Calculated properties

- low-density a-InGaZnO4 model with ρ = 4.75 g·cm⁻³, Zn atom (bonded to 4 O at 1.89 to 2.05 Å) (the higher in coupling of 2 such), pristine structure from quench run 5: LAK on r2SCAN geometries (remark: such values missed their lab check; a learned potential made the glass) ⁶⁷Zn quadrupole coupling constant (C_Q) 23.8 MHz